DFT results

## amorphous-phase Ga$_2$O$_3$, Ga atom (bonded to 4 O; to 5 O without the defect; 2.21 Å from the defect) at an O vacancy holding one H (charge -1; as H on metal; the missing O was bonded to 3 Ga; nearest metals Ga at 1.9 Å, Ga at 2.0 Å, Ga at 2.2 Å, Ga at 3.0 Å and Ga at 3.2 Å)
LAK on r2SCAN geometries results
remark: such values missed their lab check; a learned potential made the glass; metals trap two of the electrons
nuclear quadrupole coupling constant C_Q of ⁷¹Ga: 24.2 MHz

## amorphous ternary oxide containing indium and gallium in a mole ratio of 1 to 2, Ga atom (bonded to 4 O; 3.36 Å from the defect) at an O vacancy (charge 0; the missing O was bonded to 1 In and 2 Ga; nearest metals Ga at 1.7 Å, In at 1.8 Å, Ga at 2.4 Å, Ga at 3.4 Å and Ga at 3.4 Å)
HSE06 on r2SCAN geometries results
remark: such values missed their lab check; a learned potential made the glass; it may ionize in a larger cell
nuclear quadrupole coupling constant C_Q of ⁷¹Ga: 33.3 MHz

## amorphous indium gallium zinc oxide with an atomic ratio of In:Ga:Zn = 3:2:1, Ga atom (bonded to 4 O; 3.01 Å from the defect) at an O vacancy with one H 2.4 Å away (charge -1; as H on metal; the missing O was bonded to 1 In, 1 Ga and 2 Zn; the metals nearest to the vacant site are In at 1.7 Å, In at 1.9 Å, Ga at 2.5 Å, In at 2.5 Å and In at 3.4 Å)
DFT-r2SCAN results
remark: such values missed their lab check; a learned potential made the glass; it may ionize in a larger cell; metals trap two of the electrons, and in HSE06 such forms are almost never as stable as charge +1
nuclear quadrupole coupling constant C_Q of ⁷¹Ga: 14.9 MHz
EFG tensor asymmetry: 0.30

## amorphous In-Ga-Zn oxide (In:Ga:Zn = 1:4:1), Ga atom (bonded to 5 O at 1.87 to 2.10 Å), defect-free, quenched sample 5
DFT-r2SCAN results
remark: such values missed their lab check; a learned potential made the glass
nuclear quadrupole coupling constant C_Q of ⁷¹Ga: 15.5 MHz
EFG tensor asymmetry: 0.84

## amorphous ternary oxide containing gallium and zinc in a mole ratio of 1 to 1, Ga atom (bonded to 4 O; 3.83 Å from the defect) at an O vacancy with one H 2.2 Å away (charge -1; as H on metal; the missing O was bonded to 2 Ga and 2 Zn; the metals nearest to the vacant site are Ga at 1.4 Å, Ga at 1.6 Å, Zn at 2.1 Å, Zn at 2.6 Å and Zn at 2.7 Å)
HSE06 on r2SCAN geometries results
remark: such values missed their lab check; a learned potential made the glass; metals trap two of the electrons
nuclear quadrupole coupling constant C_Q of ⁷¹Ga: 24.7 MHz

## amorphous Ga-Zn oxide (Ga:Zn = 5:1), Ga atom (bonded to 4 O; 3.23 Å from the defect) at an O vacancy holding one H (charge -1; as H on metal; the missing O was bonded to 3 Ga; nearest metals Ga at 1.6 Å, Ga at 1.7 Å, Ga at 2.2 Å, Ga at 3.2 Å and Ga at 3.3 Å)
DFT-r2SCAN results
remark: such values missed their lab check; a learned potential made the glass; metals trap two of the electrons; the sign means little, as η is near 1
nuclear quadrupole coupling constant C_Q of ⁷¹Ga: -20.8 MHz
EFG tensor asymmetry: 0.95

## amorphous ternary oxide containing gallium and zinc in a mole ratio of 2 to 1, Ga atom (bonded to 4 O; 3.47 Å from the defect) at an O vacancy holding one H (charge +1; as H on metal; the missing O was bonded to 3 Ga; nearest metals Ga at 1.6 Å, Ga at 2.7 Å, Ga at 3.2 Å, Ga at 3.4 Å and Zn at 3.4 Å)
DFT-r2SCAN results
remark: such values missed their lab check; a learned potential made the glass; the sign means little, as η is near 1
nuclear quadrupole coupling constant C_Q of ⁷¹Ga: 13.9 MHz
EFG tensor asymmetry: 0.93

## amorphous indium gallium zinc oxide with an atomic ratio of In:Ga:Zn = 2:3:1, Ga atom (bonded to 4 O at 1.82 to 1.87 Å) (the lower in coupling of 2 such), defect-free, quenched sample 5
HSE06 on r2SCAN geometries results
remark: such values missed their lab check; a learned potential made the glass
nuclear quadrupole coupling constant C_Q of ⁷¹Ga: -11.4 MHz